According to HSE06 with spin–orbit coupling, p-type transport in barium iodate [C2/c, No. 15] has a S at carrier concentration 1e+18 cm⁻³ and T = 300 K of 657 μV/K, a S at carrier concentration 1e+19 cm⁻³ and T = 300 K of 459 μV/K, a S at carrier concentration 1e+20 cm⁻³ and T = 300 K of 263 μV/K and a S at carrier concentration 1e+21 cm⁻³ and T = 300 K of 94 μV/K. According to r2SCAN meta-GGA, InGaAs2 covered by Sc0.7Ga0.3O1.5 (remark: a learned potential made the glass; this method failed its lab check) has a dielectric film density of 4.095 g/cm³ and an ion-clamped dielectric constant of the insulator of 3.966.